RPBE//rev-vdW-DF2 run on the reaction SiH2I2* → SiH2I* + I* on Si-terminated hexagonal MoSi2(10-11) (remark: not checked against measurements; the surface itself rearranges) finished: energy of reaction with all species adsorbed separately = -0.86 eV
one-shot HSE06 on r2SCAN+rVV10 orbitals and geometries run on t-Hf0.5Zr0.5O2 (101) slab in vacuum (P42/nmc, 6 cation layers), indexed on a 3.6 × 3.6 × 5.2 Å cell, Hf and Zr in alternate planes, bare, doped with 1 Sr for Hf and 1 O vacancy per 45 Å² cell, dopants in the middle layers (remark: not checked against measurements; the doped film is only metastable; the k-mesh can miss a band edge) finished: depth of the valence band maximum below the higher of the two surface vacuum levels = 7.90 eV, IE (lower-E_vac face) = 7.73 eV, E_EA on the high-vacuum-level side of the film = 2.62 eV, EA (lower-vacuum-level face) = 2.45 eV, calculated band gap (counting any surface states) = 5.3 eV
optB88-vdW//rev-vdW-DF2 run on reaction Ru(dmpd)* + O* → Ru* + CH3C(CH2)CHC(CH2)(CH3)O* on Ru(10-15), dmpd: 2,4-dimethylpentadienyl (remark: the same calculation in rev-vdW-DF2 missed its lab check; a much lower path may exist; an earlier saddle may be higher) finished: activation barrier with respect to the separately adsorbed reactants = 2.22 eV
r2SCAN+rVV10 run on Ni_6/α-cristobalite SiO2(101) with 4.9 single Si–OH groups per nm², minimum-energy configuration found, non-reacted with the surface (remark: this method missed its lab check; may include a change of the surface itself; rests on an intact structure that is metastable against reacting with the surface) finished: cluster binding energy per atom vs. separated adatoms on the surface (positive = bound) = 1.53 eV, energy required to detach a single atom from the cluster onto the bare surface as an isolated adatom = 2.10 eV, excess energy per atom relative to the bulk metal = 2.14 eV, mean adsorption energy per atom relative to free atoms (positive = exothermic) = 2.71 eV, energy to split into supported clusters of 4 and 2 atoms = 2.97 eV, energy to split into supported clusters of 3 and 3 atoms = 3.36 eV
ωB97M-V//ωB97X-D3(BJ) run on gas-phase reaction IrH(PF3)4⁻ → IrH(PF3)3 + PF3⁻ (remark: not checked against measurements) finished: energy of dissociation at 0 K = 3.01 eV
rev-vdW-DF2 on r2SCAN+rVV10 geometries run on isolated Ti atom on defective free-standing ML 1H-WS2 (one V_S, upper S sublayer) (remark: the same calculation in r2SCAN+rVV10 missed its lab check) finished: maximum binding energy over all sites, relative to the free atom (positive = bound) = 5.21 eV, energy at the top of the pass-through barrier, relative to the atom far from the sheet = -0.51 eV, energy relative to an adatom on the pristine sheet at its deepest site = -3.04 eV, energy relative to an adatom on the pristine sheet at the transition state for passing through = 1.65 eV
PBE0-D3(BJ)//ωB97X-D3(BJ) run on gas-phase dissociative electron attachment e⁻ + Co(C2Me2)(CO)(NO) → Co(C2Me2)(NO)⁻ + CO, C2Me2: 2-butyne (remark: not checked against measurements) finished: thermochemical threshold at 0 K = 0.41 eV
DFT-r2SCAN run on polar orthorhombic (Pca21) HfO2 with Ca on 6.25% of the cation sites and compensating vacancies on 3.12% of the O sites, (111) film at 0% biaxial strain, one quasi-random Hf30Ca2O62 cell, single domain, axis 1 the long one and 3 along the polarization as counted from fluorite (remark: not checked against measurements) finished: stiffness tensor element c11 = 353 GPa, stiffness tensor element c22 = 379 GPa, stiffness tensor element c33 = 385 GPa, stiffness tensor element c23 = 127 GPa, stiffness tensor element c13 = 109 GPa, stiffness tensor element c12 = 138 GPa
DFT-PBEsol run on Hf0.5Zr0.5O2 with the monoclinic P21/c structure, Mg acceptors on 3.12% of the cation sublattice, O-site vacancies (1.56%) providing charge compensation, polar-phase (111) in-plane lattice, ε_∥ = +3%, this phase in its lowest-energy epitaxial orientation, single quasirandom Zr16Hf15MgO63 supercell (remark: not checked against measurements) finished: energy relative to the polar orthorhombic Pca2_1 film = -53.2 meV per formula unit
PBEsol + non-self-consistent spin-orbit coupling on rescaled r2SCAN geometries run on Si2W [I4/mmm, No. 139], freestanding 0.48-nm-diameter nanowire oriented along the [110] direction, 6-atom W2Si4 repeat unit, axial transport at 300 K (remark: not checked against measurements; partly reconstructed from the ideal cut; run without spin, though it may be magnetic) finished: ballistic conductance G_b = 1.58 G₀, G_ballistic/A = 0.692 ×10¹⁵ S/m², ballistic G/A as a fraction of the bulk value = 5.24, σ/σ_bulk in the constant relaxation time approximation with τ = τ_bulk = 3.30
DFT-HSE06 run on interstitial H in amorphous In-Ga-Zn oxide (In:Ga:Zn = 2:2:1), mean over samples, Fermi level at the conduction band minimum, against ½H2 (remark: a learned potential made the glass; the activation energy is too high, to judge by measurements) finished: ΔE_f(min) + ΔE_m(long-range) for charge state +1 = 0.28 eV
r2SCAN+rVV10 run on unsupported 2-cation-layer (111) slab cleaved from ferroelectric o-Hf0.5Zr0.5O2 (Pca21), c-axis polarization, alternating hafnium and zirconium planes, H2O uptake of 4 per 45 Å² per side (remark: the same calculation in HSE06 missed its lab check; some molecules are loosely bound and turn easily; sensitive to the arrangement of H; the k-mesh can miss a band edge) finished: ionisation energy I from bulk E_v at the surface with positive bound charge = 5.72 eV, ionisation potential from the bulk valence band maximum at the negatively polarised face = 6.03 eV
DFT-r2SCAN run on a-InGaZnO (In:Ga:Zn = 2:1:3), O atom (bonded to 1 In and 3 Zn; 2.47 Å from the defect) at an O vacancy (charge +2; the missing O was bonded to 1 In, 1 Ga and 2 Zn; nearest metals Zn at 2.1 Å, Zn at 2.2 Å, In at 2.4 Å, Ga at 2.5 Å and In at 3.0 Å) (remark: such values missed their lab check; a learned potential made the glass) finished: ¹⁷O quadrupolar coupling constant C_Q = 1.36 MHz, electric field gradient asymmetry parameter = 0.85
RPBE//r2SCAN+rVV10 run on initially bare Cu(111), after adsorbing 9.1 H per nm², removal of one surface atom as CuH(g), 0.66 nm² cell (remark: not checked against measurements; an upper bound) finished: ΔE_removal at the most favorable site found, with any ligands drawn from the surface = 2.89 eV
PBE0-D3(BJ)//ωB97X-D3(BJ) run on dissociative attachment process e + OsO2Cl2 → Cl⁻ + OsO2Cl in the gas phase (remark: not checked against measurements) finished: thermochemical threshold at 0 K = -0.97 eV
r2SCAN+rVV10 on rescaled rev-vdW-DF2 geometries run on atomic B on the Al-terminated θ-CuAl2(001) surface, 1.4 B atoms per nm², energetically preferred site (remark: the same calculation in rev-vdW-DF2 missed its lab check on pure metals) finished: ΔE_B = E(B*) + (3/2) E(H2, gas) − E(*) − E(BH3, gas) = -0.10 eV
DFT-r2SCAN run on O at the coherent Ir(111)/Ru(0001) interface, energetically preferred site, coverage of one solute per 0.77 nm², surface cells matched 1:1, misorientation 0°, Ru in-plane strains 0.5% and 0.5% (remark: an idealized interface, with no sites tried inside the Ru) finished: shortest O-Ru distance from the solute = 1.95 Å, Bader charge on the O solute atom = -0.85 e, V_Vor(O solute) = 13.2 Å3
PBE0-D3(BJ)//ωB97X-D3(BJ) run on gaseous RhOBr, name: bromooxorhodium (remark: not checked against measurements) finished: ionisation energy (vertical) = 9.76 eV, vertical EA = 2.35 eV, EA_ad = 2.92 eV, vertical photodetachment energy of the anion = 3.22 eV
DFT-HSE06 run on O interstitial near the amorphous Al2O3/amorphous InGa3Zn2O8 interface, 0.9 Å into the amorphous InGa3Zn2O8 from interface 2, bonded to 1 Al + 1 In + 1 O at charge +2, bonded to 1 Ga + 1 In + 1 Zn at charge -2 (remark: one site in one model; a metastable level; the glass itself may hold the carrier; not converged with the cell's size; this method missed its lab check; includes rebonding) finished: configuration coordinate displacement ΔQ for the +2/+1 transition = 6.7 amu^½ Å
transition-state theory on optB88-vdW//r2SCAN+rVV10 run on bare W(110), H2O adsorbed on a full inhibitor layer of ethanol (bound by EtOH → C2H5O* + ½ H2; 6.7 per nm²), 1.48 nm² cell, gas at 10 Pa (remark: r2SCAN+rVV10 missed its lab check on layers' densities and losses; includes a rearrangement of the surface) finished: log10 of the equilibrium fractional coverage of the molecular (non-dissociated) precursor state at 250 °C, ignoring its reactions = -9.2
r2SCAN+rVV10 run on H2S adsorption complex on hydroxylated α-Al2O3(1-102) (4.1 terminal OH/nm², 4.1 bridging OH/nm²), adsorbed as the whole molecule, 0.82 per square nanometre (remark: at best metastable, as a reacted form is lower in r2SCAN+rVV10) finished: adsorption-induced deformation energy of the surface = 0.54 eV, energy cost of distorting the adsorbate from its free geometry to its adsorbed geometry = 0.09 eV, interaction energy of the deformed adsorbate and surface = -1.62 eV, adsorption energy contribution from nonlocal vdW correlation = -0.21 eV, change in zero-point vibrational energy on adsorption = 0.08 eV, top harmonic vibrational wavenumber of the adsorbate = 2658 1/cm
TASK on r2SCAN geometries run on antimony-doped SnO2 (P42/mnm) with [Sb_Sn] = 8.6×10²⁰ cm⁻³ (3.12% of that sublattice), neutral dopants on a regular lattice, r2SCAN cell of the dopant-free crystal, SOC off (remark: not checked against measurements) finished: dopant scattering strength for electrons 1.28 eV from the band edge at scattering vector 0.66 Å⁻¹, as rms matrix element times cell volume = 140 eV Å³
DFT-r2SCAN run on substoichiometric polar Pca2_1 ZrO2 with uncompensated oxygen vacancies occupying 1.56% of the O sublattice, film orientation: (001), biaxial strain: +2%, cell: Zr32O63, single domain, long axis: 1, polarization direction (fluorite reference): 3 (remark: not checked against measurements) finished: piezoelectric charge constant d33,f of a clamped film, perpendicular to the film plane = -6.99 pm/V
HSE06 on r2SCAN geometries run on InGaZnO4 with an amorphous structure, O atom (bonded to 1 In, 1 Ga and 2 Zn; 3.39 Å from the defect) at an O vacancy holding one H (charge +1; as H on metal; the missing O was bonded to 1 In, 1 Ga and 1 Zn; nearest metals Ga at 1.7 Å, Zn at 2.1 Å, In at 2.3 Å, Zn at 2.8 Å and Zn at 3.0 Å) (remark: such values missed their lab check; a learned potential made the glass) finished: ¹⁷O quadrupolar coupling constant C_Q = -1.35 MHz